DFT results

r²SCAN+rVV10 gives IrO3F in P21/c a volume of 12.4 Å³/atom.
r2SCAN predicts that hexagonal Ba₃Ti₆Ta₂O₂₁ in P6₃/mcm has a volume of 12.8 Å³/atom.
r2SCAN gives trigonal GaTi₂SiN₅ in P3̄m1 a volume of 12.8 Å³/atom.
r²SCAN+rVV10 gives monoclinic Bi₂SnTe₅ in C2/m a volume of 34.2 Å³/atom.
r2SCAN gives orthorhombic HfPdGe in Pnma a volume of 16.8 Å³/atom.
r²SCAN+rVV10 gives tetragonal Li₁₀Ca₉B₄₈Te₂F₁₀ in P4/mmm (ISPIN = 1) a volume of 10.7 Å³/atom.
r2SCAN predicts that MnIrB in Amm2 has a volume of 11.5 Å³/atom.
r²SCAN+rVV10 gives trigonal HgSn₂As₂ in P3̄m1 a volume of 29.4 Å³/atom.